DFT results

crystal & system & method & remark & half the slab's total excess 2D stress along the 7.13 Å lattice vector (tensile positive) [N/m] & excess in-plane normal force per unit width per face perpendicular to the 7.13 Å cell edge (positive in tension) [N/m] & absolute excess shear stress per surface along the 7.13 Å lattice vector [N/m] \\
\hline
a free-standing (111) film of 5 cation layers cut from rhombohedral (R3) HfO2 & indexed on a 5.1 × 5.1 × 5.1 Å cell, with 4 H2O taken up on each face per 44 Å² cell, faces named by its polarization as cut & r²SCAN+rVV10 & not checked against measurements; the film left that phase as it relaxed, and what it became depends on the search & 5.26 & -6.53 & 2.07 \\